First-principles data

At the PBEsol level, Ra2 Si1 (Fm3̄m) shows a density of states within about 0.4 eV of the Fermi energy of 0.574 states/eV per atom.

At the OFR2 level, Hf1 Si3 Ta4 (I4/mcm) shows a density of states within about 0.4 eV of the Fermi energy of 0.581 states/eV per atom.

At the r2SCAN+rVV10 level, Ag9Cu9Al16In2 (Cm) (close pair) shows a density of states within about 0.4 eV of the Fermi energy of 0.283 states/eV per atom.

At the HSE06 level, neutral Sc_Ga in Ga2 Ru2 Sc1 (P4/mbm) (30 atoms/cell) shows a density of states within about 0.4 eV of the Fermi energy of 0.321 states/eV per atom.

At the HSE06 level, Re_Nb in WC-type niobium nitride (P6̄m2) (1 in every 18 substituted) shows a density of states within about 0.4 eV of the Fermi energy of 0.085 states/eV per atom.

According to r2SCAN+D3(BJ)-ATM, Au_Pd in Ga1 Hf4 Pd1 (P4/mcc) (1 in every 4 substituted) has a density of states within about 0.4 eV of the Fermi energy of 0.954 states/eV per atom.

At the PBEsol level, Mg_Fe in spinel FeV₂O₄ (1 in every 4 substituted) shows a density of states within about 0.4 eV of the Fermi energy of 0.756 states/eV per atom, a near-EF spin polarization of 80.07 %, a total magnetization of the cell of 3.551 μ_B and a maximum local spin moment of 3.118 μ_B.

At the HSE06+D3(BJ) level, Te substituting for Se (site 1 of 3) in TaSn2S3Se3 (P3m1) (1 in 12) shows a density of states within about 0.4 eV of the Fermi energy of 0.183 states/eV per atom.

At the r2SCAN+SOC level, Ag_Pt (next to 12 Pt) in Pd1 Pt7 (Fm3̄m) (1 in every 28 substituted) shows a density of states within about 0.4 eV of the Fermi energy of 1.347 states/eV per atom.

According to HSE06, a neutral Pd vacancy (site 1 of 4) in LaPd9In2 (P4/mmm) (24-atom cell) has a density of states within about 0.4 eV of the Fermi energy of 0.337 states/eV per atom.

According to r2SCAN+rVV10, neutral V_Te (site 2 of 2) in ordered SnS₁.₅Te₀.₅ (P1) (24 atoms/cell) has a density of states within about 0.4 eV of the Fermi energy of 0.140 states/eV per atom.

According to r2SCAN, neutral V_La in Au6 La1 (C2/c) (28 atoms/cell) has a density of states within about 0.4 eV of the Fermi energy of 0.337 states/eV per atom.

According to BEEF-vdW, Ca_Sr (12-fold site) in Sn2 Sr3 Zn2 (C2/m) (1 in every 15 substituted) has a density of states within about 0.4 eV of the Fermi energy of 0.482 states/eV per atom.

At the BEEF-vdW level, Pd_Pt in L12-ordered Fe₃Pt (1 in every 8 substituted) shows a density of states within about 0.4 eV of the Fermi energy of 1.087 states/eV per atom, a near-EF spin polarization of -60.88 %, a total magnetization of the cell of 68.48 μ_B and a maximum local spin moment of 2.753 μ_B.

At the PBEsol level, a neutral Nb vacancy (site 1 of 2) in Nb3CN2 (R32) (48-atom cell) shows a density of states within about 0.4 eV of the Fermi energy of 0.369 states/eV per atom.

At the rev-vdW-DF2 level, Al substituting for Mo in A15 Mo3Sn (Pm-3n) (1 in 24) shows a density of states within about 0.4 eV of the Fermi energy of 0.568 states/eV per atom.

At the TASK level, InB2P2As (P3m1) shows a density of states within about 0.4 eV of the Fermi energy of 0.076 states/eV per atom.

At the AM05 level, Ca2 Pt1 Si1 (P2₁/m) shows a density of states within about 0.4 eV of the Fermi energy of 0.543 states/eV per atom.

At the r2SCAN level, Ti_Ta in Al3 Mn4 Ta1 (P4/mmm) (1 in every 4 substituted) (remark: doubtful: the cells may be in different spin or electronic states, so their differences needn't come from the stated change) shows a density of states within about 0.4 eV of the Fermi energy of 0.633 states/eV per atom, a near-EF spin polarization of -20.84 %, a total magnetization of the cell of 38.73 μ_B and a maximum local spin moment of 3.224 μ_B.

At the r2SCAN+D4 level, Ag1 Ca2 Mg3 (P6₃/mmc) shows a density of states within about 0.4 eV of the Fermi energy of 0.584 states/eV per atom.

At the r2SCAN+rVV10 level, Nb_Co in CsCl-type cobalt monosilicide (Pm3̄m) (1 in every 16 substituted) shows a density of states within about 0.4 eV of the Fermi energy of 0.265 states/eV per atom, a near-EF spin polarization of -0.37 %, a total magnetization of the cell of 11.93 μ_B and a maximum local spin moment of 0.980 μ_B.

According to r2SCAN, Br2 Cl4 Cs2 Ir1 (I4/mmm) has a density of states within about 0.4 eV of the Fermi energy of 0.550 states/eV per atom, a near-EF spin polarization of -55.82 % and a maximum local spin moment of 0.616 μ_B.

At the r2SCAN level, Pd_Pt (site 1 of 4) in Cu1 Pt2 (P3m1) (1 in every 24 substituted) shows a density of states within about 0.4 eV of the Fermi energy of 0.773 states/eV per atom.

According to PBEsol, beta-Cr2N (P-31m) has a density of states within about 0.4 eV of the Fermi energy of 1.045 states/eV per atom.